{"formula": "TaTi3C2", "sg": "Pm", "xc": "DFT (r2SCAN)", "average of the 3 shortest interatomic distances from the Ta site [Å]": 2.155}